Calculated properties

DFT (PBEsol) predicts that Pb2MgS2Se (P-3m1) (+1% biaxial strain in the (0001) plane) (remark: without LO-TO splitting) has a top optical phonon of 241 cm⁻¹.